At the revPBE level, MgAgAs-type hafnium nickel stannide shows a c33 of 228 GPa, a c44 of 71.0 GPa and a c66 of 71.0 GPa.

At the optB86b-vdW level, jeppeite (potassium hexatitanate) shows an a of 15.592 Å, a b lattice parameter of 3.797 Å, a c of 9.146 Å and a lattice parameter β of 99.68 deg.

At the B3LYP level, langasite-type strontium tantalum gallium silicate shows a ΔE_f of -2.9 eV per atom.

According to r2SCANh, lutetium nickel carbide (LuNiC2) in Amm2 has a cell volume per atom of 11 Å3/atom.